{"compound": "amorphous TiO2 with 4.1 OH per nm², carrying the product of O-H* + Ru(PhEt)(Et-chd) → O-Ru(PhEt)(Et-chd·H)*", "system": "H2 adsorbed, 1.46 nm² cell", "method": "r2SCAN+rVV10", "remark": "one patch of a glass that a learned potential made; the precursor's own reaction is doubtful", "shortest distance from the molecule's H to the surface's Ti [Å]": 3.48, "net Bader charge of the adsorbed molecule [e]": 0.00}
{"compound": "monoclinic YAl3N4", "space_group": "Cm", "system": "gallium atom occupying an yttrium lattice site, ordered alloy, chemical potentials referenced to the elemental phases", "method": "r2SCAN with HSE06 band edges", "remark": "not checked against measurements", "formation energy with Fermi level in mid gap [eV]": 0.51, "most stable charge with Fermi level in mid gap [e]": 0.00}
{"compound": "5-layer stack of WS2 in AbA BcB CaC BcB CbC stacking", "system": "registry given bottom first, anions in caps", "method": "rev-vdW-DF2 with spin-orbit coupling", "remark": "not checked against measurements", "conduction band minimum relative to the vacuum above (at 0.53 of the way from Γ to K) [eV]": -4.376, "share of the conduction band minimum on layer 1 from the bottom [%]": 22, "share of the conduction band minimum on layer 2 from the bottom [%]": 30, "share of the conduction band minimum on layer 3 from the bottom [%]": 22, "share of the conduction band minimum on layer 4 from the bottom [%]": 21, "share of the conduction band minimum on layer 5 from the bottom [%]": 4}
{"compound": "pristine RuAl (110) facet", "system": "Cl atom (bonded to Si; one of 2 alike) of intact adsorbed SiCl2, adsorbed at an areal density of 1.00/nm²", "method": "PBEsol ΔSCF on r2SCAN+rVV10 geometries", "remark": "its lab check passed, but had no case like this; at best metastable, as a reacted form is lower", "core-level Cl 2p3/2 binding energy (from the Fermi level, calibrated to one measured line) [eV]": 198.46}
{"compound": "H/Ru(0001) (1 ML, fcc hollow)", "system": "C atom (in C6H16N, which has no bond to the surface; bonded to 3 H and C; one of 3 alike) of reacted NEt3 (turned into C6H16N (with H from the slab, with no bond to the surface)), adsorbed at an areal density of 0.99/nm²", "method": "PBEsol ΔSCF on r2SCAN+rVV10 geometries", "remark": "its lab check passed, but had no case like this; other products may be lower; the hole is probably overscreened in this small cell; a charge-transfer final state, so the main line may lie higher", "core-level C 1s binding energy (from the Fermi level, calibrated to one measured line) [eV]": 286.15}
{"compound": "C", "space_group": "Fd-3m", "system": "in shear on (111) along [-1-12], other stresses relaxed", "method": "r2SCAN meta-GGA", "stiffness of the softest long-wavelength acoustic wave (at 26.2% shear strain) [GPa]": 153.9}
{"compound": "the reaction Ta(CH3)3Cl2* → Ta(CH3)2Cl2* + CH3* on Si-terminated TaSi2(10-12)", "method": "harmonic transition-state theory on optB88-vdW//rev-vdW-DF2", "remark": "the same calculation in rev-vdW-DF2 missed its lab check on barriers", "log10 of the forward rate constant in s⁻¹ (200 °C)": 10.4, "log10 of the forward rate constant in s⁻¹ (300 °C)": 10.9, "log10 of the forward rate constant in s⁻¹ (400 °C)": 11.2, "log10 of the reaction probability per collision from the gas (300 °C)": -1.9}
{"compound": "an O vacancy near the interface of amorphous HfO2 on amorphous InGaZnO4", "system": "0.7 Å into the amorphous InGaZnO4 from interface 1, at a site bonded to 1 Hf + 1 In + 1 Zn", "method": "HSE06 hybrid DFT", "remark": "one site in one model", "net spin moment (charge state +2) [μB]": 0.00, "shortest distance across the vacancy, Hf-In (charge state +2) [Å]": 4.03}
{"compound": "aqueous SiF3-OSiH3 + HF2⁻ reaction (Si–O cleavage, SiO2 cluster model)", "system": "3 additional explicit H₂O, etchant at 1 mol L⁻¹, associative reaction path", "method": "DLPNO-CCSD(T)/CBS//B3LYP-D4 plus ωB97M-V/SMD solvation", "remark": "this method missed its lab check; rough, as its top isn't a saddle", "Gibbs energy barrier at 25 °C (largest rise from the reactants or any minimum reached first) [kJ/mol]": 30.8, "log10 of the Eyring rate per bond in s⁻¹ (25 °C, 1 mol/L of etchant)": 7.4}
{"compound": "intermediate complex in the gas-phase protolytic reaction between IrF6 and HCl forming IrClF5 and HF", "system": "quartet, whose only reacting bonds are the old Ir-F and the new H-F", "method": "PW6B95-D3(BJ)//ωB97X-D3(BJ)", "remark": "not checked against measurements; strong spin-orbit coupling is left out", "enthalpy at 298 K relative to the separated reactants [kJ/mol]": 50.0}
{"compound": "intermediate in the gas-phase ligand metathesis B(CH3)3 + Zn(C2H5)2 → B(CH2CH3)(CH3)2 + Zn(C2H5)(CH3)", "system": "singlet, both breaking and forming bonds present", "method": "PW6B95-D3(BJ)//ωB97X-D3(BJ)", "remark": "not checked against measurements", "enthalpy at 298 K relative to the separated reactants [kJ/mol]": -2.2}
{"compound": "the gas-phase dissociative ionization e⁻ + GeF2(NH2)2 → GeF2(NH2) + NH2⁺ + 2 e⁻", "method": "r2SCAN-D4//ωB97X-D3(BJ)", "remark": "not checked against measurements", "thermochemical threshold energy at 0 K [eV]": 14.59}
{"compound": "Y3Al5O12 garnet", "system": "nitrogen atom occupying an oxygen lattice site, dopant-favourable growth limit, (Δμ_N, Δμ_O) = (-1.03, -4.18) eV with respect to the elements", "method": "r2SCAN with HSE06 band edges", "remark": "an unsure finite-size correction; not checked against measurements", "formation energy with Fermi level at valence band top (charge +5) [eV]": -3.61, "formation energy with Fermi level at valence band top (charge +4) [eV]": -3.46}
{"compound": "bare NiSi(010), in the setting Pnma, whose b is the shortest axis", "system": "etch step XeF2(g) → 2 F (each on 1 Si) + Xe (on 1 Ni) (XeF2 breaking its Xe-F bond), 1.13 nm² cell", "method": "RPBE//r2SCAN+rVV10", "remark": "not checked against measurements; the surface is metastable, as it has a lower form", "reaction energy (from the separated reactants to the product) [eV]": -6.80}
{"compound": "fourth transition state in the aqueous cleavage of the Si-N bond of Si(NH2)2F-NHSiH3 (a cluster model of silicon nitride) by water", "system": "1 further explicit water, in pure water, associative path; at this point: Si-N breaks", "method": "ωB97M-V/SMD//B3LYP-D4", "Si-N Wiberg bond order (bond to the leaving group)": 0.14, "intrinsic atomic orbital charge on the central Si [e]": 1.83, "intrinsic atomic orbital charge on the leaving N [e]": -0.99}
{"compound": "slab model of the orthorhombic Pca21 Hf0.5Zr0.5O2 (100) surface (free-standing, 2 cation layers)", "system": "c-axis polarization, alternating hafnium and zirconium planes, H2O uptake of 2 per 26 Å² per side", "method": "HSE06 on r2SCAN+rVV10 geometries", "remark": "this method missed its lab check; sensitive to the arrangement of H; the k-mesh can miss a band edge", "ionisation energy (from the bulk band edge, polarization's positive face) [eV]": 6.75, "ionisation energy (from the bulk band edge, polarization's negative face) [eV]": 6.92}
{"compound": "SiF3I* → SiF3* + I* on Ru/Si-terminated RuSi(110) with the CsCl structure", "method": "optB88-vdW//rev-vdW-DF2", "remark": "not checked against measurements", "reaction energy (each species adsorbed separately) [eV]": -1.44}
{"compound": "extra H2O (molecular or dissociated to form two hydroxyls) in amorphous InGaZnO4", "system": "at a site beside a void where it rests at charge 0 as two hydroxyls, with O bonded to Zn at 1.92 Å, In at 2.11 Å, Zn at 2.24 Å, and O bonded to Ga at 1.96 Å, Zn at 2.17 Å, Ga at 2.20 Å, Fermi level at the conduction band minimum, against water vapour", "method": "HISS", "remark": "a learned potential made the glass; not checked against measurements, and a related check on crystals missed; without dispersion; one site in one model", "formation energy (charge 0) [eV]": -1.07}
{"compound": "reaction Ir(C2H4)2(Cp)* + O* → Ir(C2H4)2* + cyclo[CH(O)CHCHCHCH]* on Ir(111)", "method": "rev-vdW-DF2", "remark": "this method missed its lab check; only an estimate, as no saddle converged", "activation barrier from the separately adsorbed reactants [eV]": 0.28}
{"compound": "pseudomorphic Ta overlayer on Ir(110)", "method": "rev-vdW-DF2", "remark": "the same calculation in r2SCAN+rVV10 missed its lab check on wetting", "energy per atom to add monolayer 1 from the unstrained bulk metal (negative if it wets) [eV]": -0.95, "energy per atom to add monolayer 2 from the unstrained bulk metal [eV]": 0.33, "energy per atom to add monolayer 3 from the unstrained bulk metal [eV]": 0.10, "change in surface energy from the first monolayer, against the bulk metal [J/m²]": -1.45, "binding energy per atom of the first monolayer against free atoms (positive if bound) [eV]": 9.21, "energy per atom to bury the first monolayer under the substrate's top layer [eV]": -0.72}
{"compound": "m-ZrO2(-111) hydroxylated with 4.5 bridging OH nm⁻²", "system": "reaction O-H* + MoCl5 → O-MoCl4* + HCl at a full inhibitor layer of acetic acid (bound by AcOH + OH* → C2H3O2* + H2O; 4.5 per nm²), less one molecule per cell,, supercell area of 1.33 nm²", "method": "HSE06-D3(BJ)//r2SCAN+rVV10", "remark": "not checked against measurements; an unconfirmed saddle", "transition-state energy (relative to the separated reactants) [eV]": -0.71, "activation barrier (from the adsorbed state) [eV]": 0.49, "shift of the transition-state energy by the inhibitor (inhibited less uninhibited surface, each at its best site) [eV]": 1.73}
{"compound": "gas-phase reaction Ge(SiH3)Cl3 → GeCl3 + SiH3", "method": "PBE0-D3(BJ)", "Ge-Si distance to the leaving ligand in the reactant [Å]": 2.377, "total Wiberg-Mayer bond order to the leaving ligand": 0.89, "relaxed force constant of the bond that breaks [N/m]": 160, "Bader charge on the leaving ligand in the reactant [e]": 0.51, "electronic dissociation energy to unrelaxed fragments [kJ/mol]": 295}
{"compound": "atomic Br adsorbed on Si-terminated C49-TiSi2(021) (axes a < c < b)", "method": "RPBE//rev-vdW-DF2", "remark": "the same calculation in rev-vdW-DF2 missed its lab check", "adsorption energy (negative if bound) [eV]": -2.72, "formation energy (against HBr(g) and H2(g)) [eV]": -1.13}
{"compound": "cubic Al3Sc (211)", "space_group": "Pm-3m", "system": "outer planes as cut: AlSc/Al2/AlSc/Al2 at depths of 0.0/0.8/1.7/2.5 Å", "method": "rev-vdW-DF2", "remark": "not checked against measurements", "surface energy (at mid-range chemical potentials) [J/m2]": 1.6, "surface energy (Al-poor limit) [J/m2]": 1.5, "surface energy (Al-rich limit) [J/m2]": 1.6}